When a Ga atom (bonded to 4 O; 3.56 Å from the defect) at an O vacancy (charge 0; the missing O was bonded to 1 In, 1 Ga and 1 Zn; nearest metals Zn at 1.7 Å, In at 2.0 Å, Ga at 2.6 Å, Zn at 3.2 Å and Ga at 3.6 Å) in a-In–Ga–Zn–O with cation ratio In:Ga:Zn = 1:3:2 is calculated with LAK on r2SCAN geometries (remark: such values missed their lab check; a learned potential made the glass), the ⁷¹Ga C_Q is 15.6 MHz.
When electron ionization of gaseous BCl(NH$_{2}$) with neutral loss of BCl to leave NH$_{2}$⁺ and 2 free electrons is calculated with CCSD(T)//ωB97X-D3(BJ) (remark: not checked against measurements), the 0 K thermochemical threshold energy is 15.02 eV.
When a polar Pca2_1 HfO$_{2}$(001) slab between the (0001) faces of two ruthenium electrodes shorted together (8 cation planes thick, hcp Ru strained to fit the film, abrupt single-domain model, polarization counted from cubic fluorite, at the interface that the polarization points away from) is calculated with r2SCAN+rVV10 (remark: not checked against measurements; the electrode is strained by up to 6.4%), the O(film)–Ru(electrode) contacts per unit interface area is 12.7 per nm², the d$_{min}$(O_film–Ru_electrode) is 2.01 Å, the average contact length d$_{avg}$ from oxygen in the film to ruthenium in the electrode is 2.13 Å, the Hf(film)–Ru(electrode) contacts per unit interface area is 24.2 per nm², the d$_{min}$(Hf_film–Ru_electrode) is 3.05 Å and the average contact length d$_{avg}$ from hafnium in the film to ruthenium in the electrode is 3.49 Å.
We ran r2SCAN with semicore states on an O atom (bonded to 2 In and 1 Ga at 1.92 to 2.11 Å) in a-In–Ga–Zn–O with cation ratio In:Ga:Zn = 2:1:1 (melt-quench model no. 4, without defects) (remark: such values missed their lab check; a learned potential made the glass) and found that its C_Q(¹⁷O) is 4.63 MHz.